Computed values

According to diffusion Monte Carlo on cohesion (with LDA's fixed nodes), Ba$_{3}$AlSb$_{3}$ (Cmce, No. 64) has an E$_{coh}$ (DMC) of 3.56 eV per atom. According to diffusion Monte Carlo on cohesion (with LDA's fixed nodes), K$_{2}$Na$_{4}$Be$_{2}$O$_{5}$ (P4$_{2}$/mnm, No. 136) has an E$_{coh}$ (DMC) of 4.03 eV per atom. At the diffusion Monte Carlo on cohesion (with LDA's fixed nodes) level, CsBrF6 (R-3) shows an E$_{coh}$ (DMC) of 2.30 eV per atom. At the diffusion Monte Carlo on cohesion (with LDA's fixed nodes) level, BeSiAsP (Cc, No. 9) shows an E$_{coh}$ (DMC) of 3.95 eV per atom. According to diffusion Monte Carlo on cohesion (with LDA's fixed nodes), K3BAs2 (C2/c) has an E$_{coh}$ (DMC) of 2.93 eV per atom. According to diffusion Monte Carlo on cohesion (with LDA's fixed nodes), orthorhombic calcium zirconate has an E$_{coh}$ (DMC) of 6.88 eV per atom.